Relaxed structures from a DFT study of these cases:
- interstitial P in WSi2 (I4/mmm)
- a neutral Si vacancy in WSi2 (I4/mmm)
- P trapped at a vacancy of Si in WSi2 (I4/mmm)
- a neutral W vacancy in WSi2 (I4/mmm)
- P trapped at a vacancy of W in WSi2 (I4/mmm)
- P migration by the interstitial mechanism in WSi2 (I4/mmm); on the way P takes a site of Si and pushes that atom out

They can include metastable forms, forms that only their symmetry keeps from distorting, and reference structures, such as a clean host or a free molecule. Many lattices were held, and may come from another functional. Learned potentials proposed many of the starting structures, and made any amorphous part.

A supercell (1 P, 128 Si and 64 W atoms), relaxed in r2SCAN:
193
Lattice="0 12.8529 -7.8052 0 12.8529 7.8052 12.8529 0 7.8052" pbc="T T T"
Si -0.001 9.639 -5.205
Si -0.001 12.869 -5.19
Si 3.223 12.857 -5.184
Si 0 16.074 -5.18
W 1.606 11.248 -3.915
W 4.819 11.245 -3.903
W 1.607 14.459 -3.901
W 1.61 17.665 -3.899
Si -0.001 6.441 -2.616
Si -0.001 9.64 -2.621
Si 3.211 9.64 -2.617
Si -0.001 12.85 -2.61
Si 3.212 12.85 -2.613
Si 6.419 12.854 -2.616
Si -0.001 16.058 -2.609
Si 3.216 16.06 -2.61
Si -0.001 19.233 -2.617
Si 1.625 4.845 -1.277
Si 1.608 8.034 -1.295
Si 4.818 8.03 -1.291
Si 1.606 11.243 -1.295
Si 4.815 11.244 -1.29
Si 7.986 11.243 -1.289
Si 1.605 14.454 -1.287
Si 4.817 14.459 -1.288
Si 8.011 14.47 -1.287
Si 1.611 17.661 -1.286
Si 4.821 17.666 -1.287
Si 1.648 20.841 -1.277
W -0.001 22.491 -0.056
W -0.001 0.07 -0.003
W 0 3.24 0.016
W 3.235 3.233 0.019
W 0 6.429 -0.003
W 3.219 6.426 -0.002
W -0.001 9.63 -0.011
W 3.217 9.632 -0.006
W 6.423 9.633 0.001
W 9.606 9.605 0.018
W -0.001 12.843 0.016
W 3.215 12.852 -0.004
W 6.425 12.854 0.001
W 9.613 12.885 0.013
W -0.001 16.06 0.006
W 3.211 16.063 0.002
W 6.42 16.067 0.001
W 9.617 16.086 0.019
W -0.001 19.275 -0.004
W 3.22 19.272 0.004
W 6.427 19.274 0
W 3.246 22.458 0.018
Si 1.616 1.629 1.313
Si 1.612 4.828 1.295
Si 4.833 4.823 1.295
Si 1.613 8.021 1.276
Si 4.823 8.026 1.285
Si 8.009 8.011 1.302
Si 1.613 11.236 1.273
Si 4.819 11.242 1.285
Si 8.01 11.243 1.3
Si 11.255 11.252 1.29
Si 1.606 14.452 1.287
Si 4.816 14.457 1.287
Si 8.005 14.476 1.304
Si 11.236 14.482 1.313
Si 1.609 17.673 1.286
Si 4.823 17.67 1.289
Si 8.018 17.676 1.295
Si 1.6 20.885 1.286
Si 4.843 20.863 1.301
Si 1.597 24.105 1.29
Si 3.221 3.214 2.624
Si 6.43 3.216 2.616
Si -0.001 6.404 2.604
Si 3.233 6.403 2.605
Si 6.429 6.418 2.615
Si 9.637 6.433 2.612
Si -0.001 9.61 2.578
Si 3.227 9.618 2.598
Si 6.425 9.635 2.615
Si 9.633 9.636 2.618
Si -0.001 12.807 2.638
Si 3.219 12.843 2.598
Si 6.422 12.853 2.616
Si 9.629 12.857 2.621
Si -0.001 16.081 2.605
Si 3.232 16.092 2.604
Si 6.422 16.069 2.616
Si 9.631 16.067 2.624
Si -0.001 19.282 2.61
Si 3.215 19.285 2.612
Si 6.423 19.271 2.615
Si 9.619 19.256 2.605
Si 3.219 22.489 2.618
Si 6.427 22.488 2.615
W 4.825 1.605 3.906
W 4.826 4.815 3.906
W 8.032 4.823 3.903
W 11.24 4.824 3.901
W 1.628 7.991 3.887
W 4.829 8.018 3.898
W 8.031 8.03 3.904
W 11.248 8.035 3.894
W 1.673 11.177 3.864
W 4.829 11.245 3.904
W 8.032 11.245 3.902
W 11.245 11.248 3.89
W 1.622 14.472 3.907
W 4.814 14.467 3.899
W 8.027 14.458 3.906
W 11.245 14.459 3.905
W 1.612 17.677 3.901
W 4.82 17.676 3.902
W 8.026 17.668 3.906
W 11.242 17.665 3.906
W 11.224 20.843 3.887
W 1.604 20.888 3.894
W 4.821 20.883 3.904
W 8.023 20.871 3.898
W 8.023 24.098 3.904
Si 6.425 3.214 5.192
Si 9.622 3.236 5.191
Si 3.227 6.403 5.191
Si 6.429 6.421 5.193
Si 9.634 6.435 5.189
Si -0.001 9.298 5.154
Si 3.259 9.583 5.169
Si 6.435 9.632 5.189
Si 9.641 9.64 5.188
Si 9.64 12.85 5.192
Si 3.243 12.88 5.171
Si 6.432 12.854 5.189
Si 3.23 16.089 5.191
Si 6.427 16.067 5.192
Si 9.636 16.06 5.195
Si -0.001 16.195 5.21
Si 3.217 19.288 5.189
Si 6.423 19.274 5.193
Si 9.625 19.256 5.191
Si 9.593 22.436 5.169
Si 6.417 22.485 5.189
P 0 13.562 5.358
Si -0.001 11.513 5.627
Si 8.023 4.825 6.517
Si 11.227 4.845 6.528
Si 4.84 8.016 6.517
Si 8.034 8.03 6.514
Si 11.244 8.034 6.51
Si 4.865 11.243 6.516
Si 8.037 11.244 6.515
Si 11.245 11.243 6.51
Si 4.841 14.47 6.518
Si 8.035 14.459 6.517
Si 11.246 14.454 6.518
Si 4.829 17.678 6.517
Si 8.031 17.666 6.518
Si 11.241 17.661 6.519
Si 11.203 20.841 6.528
Si 8.012 20.869 6.517
Si 11.149 1.696 6.579
Si 1.967 11.207 6.571
Si 1.703 14.548 6.579
Si 10.884 24.06 6.571
W 9.633 6.426 7.803
W 6.429 9.633 7.806
W 9.635 9.632 7.799
W 3.239 12.885 7.818
W 6.427 12.854 7.806
W 9.637 12.852 7.801
W 6.431 16.067 7.807
W 9.641 16.063 7.807
W 6.425 19.274 7.806
W 9.632 19.272 7.809
Si 11.239 4.828 9.101
Si 8.028 8.026 9.091
Si 11.239 8.021 9.081
Si 4.841 11.243 9.105
Si 8.033 11.242 9.09
Si 11.239 11.236 9.078
Si 4.847 14.476 9.109
Si 8.036 14.457 9.093
Si 11.246 14.452 9.092
Si 8.029 17.67 9.094
Si 11.243 17.673 9.091
Si 11.252 20.885 9.091
Si 9.625 9.618 10.404
Si 9.633 12.843 10.403
Si 6.43 12.853 10.422
Si 9.62 16.092 10.409
W 11.178 11.178 11.669
W 8.038 14.467 11.705
W 11.23 14.472 11.712
Si 9.609 12.88 12.976

A supercell (1 P, 128 Si and 64 W atoms), relaxed in r2SCAN:
193
Lattice="0 12.8529 -7.8052 0 12.8529 7.8052 12.8529 0 7.8052" pbc="T T T"
Si 0 9.638 -5.189
Si 0 12.846 -5.191
Si 3.224 12.847 -5.18
Si 0 16.073 -5.19
W 1.61 8.036 -3.903
W 1.606 11.247 -3.905
W 4.822 11.244 -3.899
W 1.607 14.459 -3.913
Si 0 6.485 -2.616
Si 0 9.647 -2.615
Si 3.215 9.644 -2.614
Si 6.416 12.845 -2.616
Si 0 12.853 -2.611
Si 3.212 12.853 -2.611
Si 0 16.066 -2.611
Si 3.212 16.065 -2.611
Si 0 19.272 -2.615
Si 1.669 4.872 -1.263
Si 1.614 8.043 -1.286
Si 4.824 8.037 -1.288
Si 1.606 11.247 -1.29
Si 4.814 11.244 -1.288
Si 8.007 11.227 -1.287
Si 1.606 14.459 -1.29
Si 4.812 14.459 -1.287
Si 7.974 14.459 -1.286
Si 1.606 17.671 -1.29
Si 4.814 17.674 -1.288
Si 1.614 20.875 -1.286
W 0 3.228 -0.036
W 3.247 3.246 0.019
W 0 6.423 -0.002
W 3.224 6.433 0.006
W 6.431 6.429 0.001
W 0 9.636 -0.001
W 3.215 9.637 -0.002
W 6.422 9.636 0.001
W 9.628 9.632 0.006
W 6.423 12.849 0.002
W 9.605 12.819 0.018
W 0 12.852 0.012
W 3.212 12.853 0.004
W 0 16.066 0.011
W 3.212 16.066 0.004
W 6.423 16.069 0.002
W 9.606 16.099 0.019
W 0 19.282 -0.001
W 3.214 19.281 -0.002
W 6.422 19.283 0.001
W 0 22.496 -0.002
W 3.225 22.485 0.006
Si 1.617 1.606 1.296
Si 1.609 4.824 1.298
Si 4.849 4.843 1.304
Si 1.61 8.03 1.286
Si 4.827 8.032 1.289
Si 8.025 8.033 1.289
Si 1.612 11.235 1.279
Si 4.817 11.242 1.287
Si 8.004 11.222 1.304
Si 11.243 11.241 1.298
Si 1.613 14.459 1.289
Si 4.821 14.459 1.288
Si 8.007 14.459 1.306
Si 11.235 14.459 1.296
Si 1.612 17.683 1.279
Si 4.817 17.676 1.287
Si 8.004 17.696 1.304
Si 1.61 20.889 1.286
Si 4.827 20.886 1.289
Si 1.609 24.094 1.298
Si 3.223 3.219 2.625
Si 6.429 3.217 2.618
Si 0 6.427 2.616
Si 3.217 6.423 2.617
Si 6.426 6.434 2.615
Si 9.616 6.455 2.6
Si 0 9.613 2.598
Si 3.236 9.61 2.6
Si 6.426 9.631 2.615
Si 9.636 9.642 2.617
Si 0 12.842 2.608
Si 3.218 12.85 2.606
Si 6.423 12.849 2.618
Si 9.629 12.847 2.625
Si 0 16.076 2.608
Si 3.218 16.069 2.606
Si 6.423 16.07 2.618
Si 9.629 16.072 2.625
Si 0 19.305 2.598
Si 3.236 19.308 2.6
Si 6.426 19.287 2.615
Si 9.636 19.276 2.617
Si 3.217 22.495 2.617
Si 6.426 22.484 2.615
W 4.823 1.606 3.904
W 8.037 1.606 3.906
W 1.606 4.818 3.9
W 4.822 4.821 3.906
W 8.026 4.831 3.898
W 11.212 4.853 3.885
W 1.61 8.03 3.902
W 4.823 8.028 3.903
W 8.03 8.037 3.903
W 11.242 8.036 3.902
W 1.64 11.212 3.885
W 4.826 11.234 3.898
W 8.03 11.244 3.906
W 11.246 11.247 3.9
W 1.622 14.459 3.939
W 4.816 14.459 3.906
W 8.029 14.459 3.904
W 11.246 14.459 3.892
W 1.64 17.706 3.885
W 4.826 17.684 3.898
W 8.031 17.674 3.906
W 11.246 17.671 3.9
W 4.823 20.89 3.903
W 8.029 20.881 3.903
W 11.243 20.883 3.902
W 8.026 24.087 3.898
Si 6.416 3.221 5.19
Si 9.587 3.275 5.167
Si 3.215 6.421 5.192
Si 6.422 6.431 5.192
Si 9.621 6.452 5.191
Si 0 9.58 5.19
Si 3.231 9.613 5.191
Si 6.431 9.635 5.192
Si 9.638 9.644 5.191
Si -0.001 12.399 5.166
Si 3.266 12.79 5.167
Si 6.437 12.845 5.19
Si 9.641 12.853 5.194
Si 3.266 16.128 5.167
Si 6.437 16.074 5.19
Si 9.641 16.065 5.194
Si 0 16.519 5.166
Si 3.231 19.305 5.191
Si 6.43 19.284 5.192
Si 9.638 19.274 5.192
Si 6.422 22.487 5.192
Si 9.621 22.466 5.191
P 0 14.459 5.854
Si 10.793 1.606 6.543
Si 8.007 4.838 6.518
Si 11.184 4.872 6.542
Si 4.824 8.028 6.517
Si 8.028 8.037 6.517
Si 11.238 8.043 6.519
Si 1.669 11.193 6.542
Si 4.846 11.227 6.518
Si 8.038 11.244 6.518
Si 11.247 11.247 6.515
Si 2.059 14.459 6.543
Si 4.878 14.459 6.519
Si 8.04 14.459 6.518
Si 11.246 14.459 6.515
Si 4.846 17.691 6.518
Si 8.038 17.674 6.518
Si 11.247 17.671 6.515
Si 8.028 20.881 6.517
Si 11.238 20.875 6.519
Si 11.183 24.046 6.542
W 9.628 6.433 7.811
W 6.431 9.636 7.806
W 9.638 9.637 7.803
W -0.001 12.838 7.769
W 3.247 12.819 7.823
W 6.429 12.849 7.807
W 9.64 12.853 7.809
W 6.429 16.069 7.807
W 9.64 16.066 7.809
W 9.638 19.281 7.803
Si 11.243 4.825 9.103
Si 8.025 8.032 9.094
Si 11.242 8.03 9.091
Si 4.849 11.222 9.109
Si 8.036 11.242 9.092
Si 11.24 11.235 9.084
Si 4.846 14.459 9.111
Si 8.031 14.459 9.093
Si 11.239 14.459 9.094
Si 8.036 17.676 9.092
Si 11.24 17.683 9.084
Si 11.242 20.889 9.091
Si 9.616 9.61 10.405
Si 6.429 12.849 10.423
Si 9.634 12.849 10.411
Si 9.634 16.069 10.411
W 11.212 11.212 11.69
W 11.23 14.459 11.745
Si 9.586 12.79 12.972

A supercell (1 P, 127 Si and 64 W atoms), relaxed in r2SCAN:
192
Lattice="0 12.8529 -7.8052 0 12.8529 7.8052 12.8529 0 7.8052" pbc="T T T"
W 0 12.849 -7.803
P 0 9.64 -5.159
Si 0 12.867 -5.194
Si 3.214 12.854 -5.189
Si 0 16.068 -5.192
W 1.586 8.054 -3.92
W 1.586 11.226 -3.919
W 4.815 11.247 -3.902
W 1.607 14.455 -3.902
Si 0 6.426 -2.616
Si 0 9.64 -2.566
Si 3.213 9.64 -2.616
Si 0 12.853 -2.616
Si 3.216 12.856 -2.613
Si 6.427 12.854 -2.613
Si 0 16.066 -2.614
Si 3.214 16.067 -2.613
Si 0 19.279 -2.613
Si 1.607 4.819 -1.289
Si 1.609 8.031 -1.287
Si 4.82 8.033 -1.289
Si 1.609 11.249 -1.287
Si 4.82 11.246 -1.289
Si 8.032 11.247 -1.29
Si 1.606 14.46 -1.289
Si 4.82 14.46 -1.289
Si 8.031 14.462 -1.29
Si 1.607 17.673 -1.29
Si 4.821 17.671 -1.29
Si 1.603 20.889 -1.288
W 0 3.212 0
W 3.213 3.214 0
W 0 6.428 -0.003
W 3.211 6.428 -0.001
W 6.426 6.427 0
W 0 9.64 0.008
W 3.212 9.64 -0.003
W 6.428 9.64 0
W 9.643 9.64 0.002
W 0 12.852 -0.003
W 3.211 12.851 -0.001
W 6.426 12.853 0
W 9.638 12.854 0
W 0 16.068 0
W 3.213 16.066 0
W 6.426 16.066 0
W 0 19.283 0.002
W 3.213 19.279 0
W -0.001 22.493 0.024
W 3.209 22.493 0.003
Si 1.608 1.609 1.288
Si 1.607 4.82 1.289
Si 4.82 4.82 1.289
Si 1.606 8.033 1.291
Si 4.819 8.033 1.289
Si 8.03 8.031 1.288
Si 1.607 11.247 1.291
Si 4.819 11.247 1.289
Si 8.03 11.248 1.288
Si 11.227 11.266 1.28
Si 1.607 14.459 1.289
Si 4.82 14.46 1.289
Si 8.033 14.46 1.289
Si 11.244 14.462 1.288
Si 1.608 17.671 1.288
Si 4.82 17.673 1.289
Si 8.033 17.673 1.289
Si 1.625 20.867 1.28
Si 4.822 20.884 1.288
Si 1.625 24.118 1.28
Si 3.214 3.214 2.613
Si 6.426 3.213 2.613
Si 0 6.427 2.614
Si 3.213 6.427 2.614
Si 6.426 6.426 2.613
Si 9.638 6.425 2.616
Si 0 9.64 2.618
Si 3.212 9.64 2.614
Si 6.425 9.64 2.613
Si 9.626 9.64 2.611
Si 0 12.852 2.614
Si 3.213 12.853 2.614
Si 6.426 12.854 2.613
Si 9.638 12.855 2.616
Si 0 16.065 2.613
Si 3.214 16.066 2.613
Si 6.426 16.066 2.613
Si 9.639 16.067 2.614
Si -0.001 19.266 2.611
Si 3.214 19.278 2.616
Si 6.427 19.279 2.613
Si 9.639 19.279 2.614
Si 3.227 22.493 2.611
Si 6.428 22.493 2.613
W 4.818 1.606 3.903
W 8.033 1.607 3.902
W 1.606 4.819 3.903
W 4.82 4.82 3.902
W 8.034 4.821 3.903
W 11.245 4.825 3.903
W 1.606 8.034 3.905
W 4.821 8.034 3.903
W 8.037 8.032 3.903
W 11.267 8.054 3.886
W 1.606 11.246 3.905
W 4.821 11.246 3.903
W 8.038 11.248 3.903
W 11.267 11.226 3.886
W 1.606 14.461 3.903
W 4.819 14.46 3.902
W 8.034 14.459 3.903
W 11.245 14.455 3.903
W 1.607 17.677 3.903
W 4.819 17.674 3.903
W 8.033 17.673 3.902
W 11.246 17.672 3.903
W 4.815 20.885 3.903
W 8.032 20.887 3.903
W 11.246 20.887 3.905
Si 6.426 3.213 5.191
Si 9.639 3.213 5.192
Si 3.213 6.427 5.192
Si 6.425 6.426 5.192
Si 9.637 6.424 5.192
Si 0 9.64 5.199
Si 3.214 9.64 5.192
Si 6.426 9.64 5.192
Si 9.639 9.64 5.189
Si 0 12.854 5.192
Si 3.213 12.853 5.192
Si 6.425 12.854 5.192
Si 9.637 12.856 5.193
Si 0 16.066 5.191
Si 3.214 16.065 5.192
Si 6.426 16.066 5.191
Si 9.639 16.067 5.192
Si 3.216 19.277 5.193
Si 6.427 19.279 5.192
Si 9.639 19.279 5.192
Si 6.426 22.493 5.192
Si 9.639 22.493 5.192
Si 11.245 1.607 6.515
Si 8.033 4.82 6.516
Si 11.246 4.819 6.516
Si 4.82 8.033 6.515
Si 8.032 8.033 6.516
Si 11.243 8.031 6.518
Si 1.603 11.243 6.517
Si 4.82 11.247 6.516
Si 8.032 11.247 6.516
Si 11.243 11.249 6.518
Si 1.607 14.46 6.515
Si 4.822 14.462 6.515
Si 8.033 14.46 6.516
Si 11.246 14.46 6.516
Si 4.82 17.673 6.516
Si 8.031 17.671 6.516
Si 11.245 17.672 6.515
Si 8.032 20.886 6.515
Si 11.249 20.889 6.517
Si 11.249 24.097 6.517
W 9.64 3.214 7.805
W 6.427 6.427 7.805
W 9.641 6.428 7.804
W 6.425 9.64 7.805
W 9.64 9.64 7.802
W 3.214 12.854 7.805
W 6.427 12.853 7.805
W 9.641 12.851 7.804
W 6.426 16.066 7.805
W 9.64 16.066 7.805
W 9.639 19.279 7.805
Si 11.246 4.82 9.094
Si 8.033 8.033 9.094
Si 11.246 8.033 9.096
Si 4.822 11.248 9.093
Si 8.033 11.247 9.094
Si 11.246 11.247 9.096
Si 4.82 14.46 9.094
Si 8.033 14.46 9.094
Si 11.246 14.459 9.094
Si 8.033 17.673 9.094
Si 11.244 17.671 9.093
Si 11.227 20.867 9.085
Si 9.64 9.64 10.419
Si 6.427 12.854 10.419
Si 9.639 12.853 10.419
Si 9.639 16.066 10.419
W 8.032 11.246 11.708
W 11.246 11.246 11.71
W 11.246 14.461 11.708
Si 9.639 12.853 12.997

A supercell (1 P, 128 Si and 63 W atoms), relaxed in r2SCAN:
192
Lattice="0 12.8529 -7.8052 0 12.8529 7.8052 12.8529 0 7.8052" pbc="T T T"
Si -0.001 9.655 -5.193
Si 0 12.878 -5.203
Si 3.228 12.871 -5.18
Si 0 16.07 -5.186
W 1.607 8.036 -3.902
W 4.824 11.245 -3.894
W 1.609 11.253 -3.907
W 1.61 14.464 -3.894
W 4.825 14.466 -3.892
W 1.608 17.676 -3.895
Si -0.001 6.425 -2.614
Si -0.001 9.637 -2.614
Si 3.215 9.64 -2.611
Si -0.001 12.859 -2.625
Si 3.221 12.856 -2.606
Si 6.425 12.857 -2.611
Si -0.001 16.073 -2.605
Si 3.213 16.069 -2.608
Si -0.001 19.279 -2.614
Si 1.618 4.821 -1.289
Si 1.607 8.029 -1.291
Si 4.819 8.03 -1.289
Si 1.609 11.244 -1.291
Si 4.822 11.246 -1.285
Si 8.017 11.242 -1.292
Si 1.608 14.463 -1.287
Si 4.82 14.466 -1.284
Si 8.024 14.479 -1.291
Si 1.608 17.676 -1.283
Si 4.818 17.674 -1.285
Si 1.62 20.881 -1.295
W -0.001 3.214 0.009
W 3.233 3.236 0.006
W -0.001 6.404 0
W 3.214 6.43 0.001
W 6.428 6.425 0.001
W -0.001 9.63 -0.007
W 3.217 9.638 -0.003
W 6.428 9.637 0.001
W 9.63 9.638 -0.003
W 0 12.855 -0.004
W 3.216 12.855 0.002
W 6.438 12.856 0.005
W 9.604 12.868 0.01
W -0.001 16.073 0.009
W 3.209 16.069 0.007
W 6.42 16.068 0.005
W 9.618 16.089 0.006
W -0.001 19.31 0
W 3.21 19.284 0.002
W 6.424 19.278 0.001
W -0.001 22.541 -0.009
Si 1.569 1.565 1.262
Si 1.618 4.816 1.299
Si 4.826 4.825 1.296
Si 1.609 8.023 1.283
Si 4.823 8.027 1.287
Si 8.026 8.026 1.293
Si 1.615 11.236 1.278
Si 4.824 11.245 1.287
Si 8.021 11.24 1.302
Si 11.185 11.256 1.313
Si 11.283 14.419 1.262
Si 1.61 14.462 1.296
Si 4.821 14.464 1.291
Si 8.028 14.475 1.3
Si 1.607 17.678 1.293
Si 4.817 17.673 1.293
Si 8.025 17.678 1.296
Si 1.609 20.905 1.289
Si 4.826 20.879 1.293
Si 1.667 24.109 1.313
Si 3.197 3.199 2.61
Si 6.428 3.218 2.618
Si -0.001 6.42 2.613
Si 3.218 6.421 2.613
Si 6.431 6.422 2.615
Si 9.642 6.429 2.616
Si -0.001 9.628 2.596
Si 3.225 9.63 2.596
Si 6.427 9.636 2.615
Si 9.637 9.644 2.618
Si -0.001 12.832 2.582
Si 3.223 12.85 2.61
Si 6.427 12.857 2.618
Si 9.623 12.871 2.625
Si -0.001 16.065 2.625
Si 3.213 16.068 2.62
Si 6.424 16.071 2.618
Si 9.654 16.052 2.61
Si -0.001 19.285 2.616
Si 3.21 19.282 2.616
Si 6.421 19.275 2.615
Si 9.634 19.274 2.613
Si 3.214 22.497 2.618
Si 6.425 22.489 2.615
W 8.034 1.61 3.903
W 4.82 4.82 3.906
W 8.035 4.822 3.904
W 11.245 4.82 3.903
W 1.609 8.03 3.898
W 4.824 8.027 3.899
W 8.033 8.033 3.904
W 11.244 8.036 3.904
W 1.634 11.222 3.873
W 4.826 11.242 3.899
W 8.028 11.245 3.912
W 11.242 11.253 3.898
W 1.596 14.444 3.932
W 4.817 14.463 3.903
W 8.027 14.466 3.914
W 11.242 14.464 3.912
W 1.607 17.673 3.903
W 4.817 17.674 3.904
W 8.032 17.673 3.906
W 11.244 17.676 3.911
W 4.819 20.886 3.904
W 8.027 20.88 3.899
W 8.026 24.095 3.899
Si -0.001 12.784 5.072
Si 6.424 3.221 5.196
Si 9.642 3.214 5.2
Si 3.216 6.421 5.192
Si 6.428 6.423 5.193
Si 9.639 6.428 5.192
Si -0.001 9.618 5.166
Si 3.243 9.61 5.167
Si 6.43 9.637 5.192
Si 9.637 9.64 5.194
Si 3.231 12.859 5.196
Si 6.427 12.857 5.194
Si 9.631 12.856 5.199
Si -0.001 16.061 5.208
Si 3.21 16.067 5.2
Si 6.428 16.074 5.195
Si 9.639 16.069 5.197
Si 3.213 19.281 5.192
Si 6.424 19.276 5.193
Si 9.636 19.274 5.192
Si 6.421 22.489 5.192
Si 9.609 22.462 5.167
Si 1.756 11.198 6.444
Si 11.096 24.05 6.443
Si 8.031 4.821 6.519
Si 11.233 4.821 6.516
Si 4.83 8.024 6.518
Si 8.033 8.03 6.516
Si 11.244 8.029 6.514
Si 4.835 11.242 6.513
Si 8.03 11.246 6.52
Si 11.243 11.244 6.514
Si 4.828 14.479 6.514
Si 8.031 14.466 6.521
Si 11.244 14.463 6.518
Si 4.82 17.674 6.519
Si 8.034 17.674 6.52
Si 11.244 17.676 6.522
Si 8.022 20.877 6.518
Si 11.232 20.881 6.51
Si 11.207 1.653 6.568
Si 1.645 14.505 6.568
W 9.638 6.43 7.807
W 3.222 9.637 7.802
W 6.424 9.637 7.806
W 9.634 9.638 7.802
W 3.248 12.868 7.816
W 6.414 12.856 7.81
W 9.636 12.855 7.807
W 6.432 16.068 7.81
W 9.643 16.069 7.813
W 9.641 19.284 7.807
Si 11.234 4.816 9.104
Si 8.028 8.027 9.092
Si 11.242 8.023 9.089
Si 4.831 11.24 9.107
Si 8.028 11.245 9.092
Si 11.237 11.236 9.083
Si 4.824 14.475 9.105
Si 8.03 14.464 9.097
Si 11.242 14.462 9.101
Si 8.035 17.673 9.098
Si 11.245 17.678 9.098
Si 11.243 20.905 9.094
Si 9.627 9.63 10.401
Si 9.629 12.85 10.415
Si 6.425 12.857 10.423
Si 9.639 16.068 10.425
W 11.243 8.03 11.703
W 11.218 11.222 11.678
W 11.256 14.444 11.737
Si 9.621 12.859 13.002
P 12.852 12.313 15.128
